A surface Mo atom (bonded to 10 Mo, and to N of the adsorbate; 0.2 Å above the adsorbate-free surface's top heavy atom) beside intact adsorbed HfCp(NMe2)3 on bare Mo(110) (coverage 0.89 per nm²) was studied in PBEsol ΔSCF on r2SCAN+rVV10 geometries (remark: its lab check passed, but had no case like this; partly dissociated, with a bond stretched by over 18%), where its Mo 3d5/2 core-level binding energy relative to E$_{F}$ (calibrated against one experimental peak) equals 227.76 eV and its Mo 3d5/2 binding energy shift relative to the substrate peak equals -0.13 eV.